crystal	symmetry	system	method	result
CoRhSi<sub>2</sub>Sr (100)	I-4m2, no. 119	d<sub>slab</sub> = 6.0 Å	LDA	electron work function 3.90 eV
BaCrS2	P4/nmm	(100) surface, 11.4 Å film	TASK	average DOS within approximately ±0.2 eV of the Fermi level 0.255 states/eV per atom; spin polarization near E<sub>F</sub> 100 %; largest atomic spin magnetic moment 3.999 Bohr magnetons